Computed values

zincblende AlAs (F-43m), aluminum-on-arsenic antisite (Al<sub>As</sub>), net magnetization 3 μB (q = +1), 2 μB (q = 0) / DFT-HSE06 (remark: the carrier changes its orbital on the way; from an extrapolated curve; such barriers missed their lab check, and real ones can be far lower) / classical activation energy for electron capture at charge +1, from the CC diagram 0.72 eV / hole capture barrier E<sub>b</sub> (classical, CCD, initial charge state q = 0) 0.25 eV
amorphous In-Ga mixed oxide with a molar In-to-Ga ratio of 1:5, O atom (bonded to 3 Ga; 3.27 Å from the defect) at interstitial H (charge +1; as a hydroxyl; nearest metals Ga at 2.4 Å, Ga at 2.5 Å, In at 2.5 Å, Ga at 2.7 Å and Ga at 3.3 Å) / DFT-r2SCAN (remark: such values missed their lab check; a learned potential made the glass) / nuclear quadrupole coupling constant C_Q of ¹⁷O 5.88 MHz / EFG tensor asymmetry 0.29
carbon-doped AlAs (F-43m) with a dopant concentration of 6.8×10²⁰ atoms/cm³ (3.12% of the arsenic replaced), periodic dopants in the neutral charge state, lattice vectors of the r2SCAN-relaxed undoped host, spin-orbit effects omitted / HSE06 on r2SCAN geometries (remark: not checked against measurements) / energy of the VBM above the Fermi level for the undoped host at the same hole concentration, assuming rigid bands 0.150 eV / N(E<sub>F</sub>) of the undoped host with rigid bands at the same hole concentration 6.7e+21 per eV per cm³
amorphous In-Zn oxide (In:Zn = 1:3), O atom (neighbours Zn at 2.00 Å (which has 4 O), Zn at 2.00 Å (4 O), Zn at 2.09 Å (4 O), In at 2.16 Å (5 O); 3.21 Å from the defect) at an O vacancy (charge 0; the missing O was bonded to 2 In and 2 Zn; nearest metals In at 1.5 Å, In at 2.0 Å, Zn at 2.5 Å, Zn at 2.9 Å and Zn at 3.0 Å), 1 eV broadening, energy scale calibrated to ZnO's measured peak / r2SCAN with half a core hole (remark: not checked against measurements; a learned potential made the glass; includes a lasting rearrangement of the glass) / oxygen K-edge photoabsorption cross section at peak 1 of 3 1.14 Mb / oxygen K-edge photoabsorption cross section at peak 2 of 3 1.26 Mb / O K-edge NEXAFS cross section at the 3rd of 3 maxima 0.50 Mb
CH<sub>3</sub>CHCH<sub>2</sub> on the (001) face of Al/Cu-terminated η2-CuAl in the b < c < a setting / r2SCAN+rVV10//rev-vdW-DF2 (remark: the same calculation in rev-vdW-DF2 missed its lab check) / adsorption energy E<sub>ads</sub> (negative = bound) -1.25 eV / energy of formation from CH<sub>4</sub>(g) and H<sub>2</sub>(g) 1.92 eV
wurtzite AlN (P6<sub>3</sub>mc), zirconium on the aluminum site next to titanium on the aluminum site (Zr<sub>Al</sub>–Ti<sub>Al</sub>), charge +1, spin 1/2, about Cs symmetry, nucleus: Al with 4 N at 1.87 to 1.90 Å, 3.16 Å from the atom with the most spin, mean of 2 alike / PBEsol on HSE06 geometries (remark: the isotropic part lacks core polarization) / ²⁷Al isotropic hyperfine coupling constant 9.47 MHz / ²⁷Al dipolar hyperfine coupling b (A<sub>∥</sub> = a<sub>iso</sub> + 2b) 0.76 MHz
amorphous In-Ga mixed oxide with a molar In-to-Ga ratio of 3:1, In atom (bonded to 5 O; to 6 O without the defect; 2.45 Å from the defect) at an O vacancy holding one H (charge -1; as H on metal; the missing O was bonded to 3 In and 1 Ga; nearest metals Ga at 1.7 Å, In at 1.9 Å, In at 2.4 Å, In at 2.5 Å and In at 3.6 Å) / DFT-r2SCAN (remark: not checked against measurements; a learned potential made the glass; it may ionize in a larger cell; metals trap two of the electrons, and in HSE06 such forms are almost never as stable as charge +1; without the cell's charged background, about 0.2 eV higher per unit of positive charge; with the core hole its sign may differ) / In 1s binding energy shift in the initial-state approximation, relative to the In mean in the pristine film -0.25 eV / In 1s BE shift (initial state only, same atom, defective minus pristine) 0.14 eV
Si<sub>2</sub>CN<sub>4</sub> (Aea2), tungsten on the carbon site (W<sub>C</sub>), each chemical potential set to the energy per atom of the pure element / rev-vdW-DF2 with HSE06 band edges (remark: not converged with the cell's size; not checked against measurements) / defect formation energy at mid-gap 2.87 eV / favoured charge state with the Fermi energy at the middle of the band gap 0.00 e